We ran GGA-PBEsol on Sr2Hf2O5Te (I422, No. 97) (pressure: 2 GPa) and found that its V/N is 16.2 Å³/atom.